DFT results

We ran TASK on interstitial carbon near the 4H-SiC(1-100)/SiO<sub>2</sub> interface (1.1 Å into the amorphous SiO2 from interface 1, bonded to 1 C + 1 O at charge +2, bonded to 1 O + 2 Si at charge -2) (remark: one site in one model; the same calculation in HSE06 missed its lab check) and found that its Fermi level above the 4H-SiC VBM at which charge states +1 and 0 have equal formation energy is 1.02 eV.

We ran HSE on interstitial H near the interface of Al2O3 on 4H-SiC(0001) (2.0 Å into the amorphous Al2O3 from interface 1, the Si face, (0001), of 4H-SiC against Al2O3, bonded to 1 O at charge +1, bonded to 2 Al at charge -1) (remark: one site in one model; this method missed its lab check) and found that its Fermi level above the 4H-SiC VBM at which charge states +1 and -1 have equal formation energy is 2.41 eV, its +1/-1 transition level below the CBM of 4H-SiC is 0.72 eV, its (+1/-1) charge transition level above the a-Al<sub>2</sub>O<sub>3</sub> VBM is 4.21 eV and its (+1/-1) charge transition level below the CBM of amorphous Al<sub>2</sub>O<sub>3</sub> is 1.23 eV.